Formula	Space group	Method	Result
Zn9Al4Sb4Se9	I-4, No. 82	DFT (r2SCAN)	shear modulus G 30 GPa; E-modulus 76 GPa
TiPd2Be	Fm-3m, No. 225	DFT (r2SCAN)	magnetic moment per atom 0.0 μB per atom
Zr5Pt2Cu3In3Sn2	C2, No. 5	r²SCAN+rVV10	enthalpy of formation -0.6 eV per atom
W(N3)6	P-3, No. 147	G0W0@r²SCAN (with r²SCAN's spin-orbit coupling added)	computed direct QP gap (G₀W₀+SOC) 3.50 eV; computed minimum direct gap minus fundamental gap from G0W0 with spin-orbit coupling 0.02 eV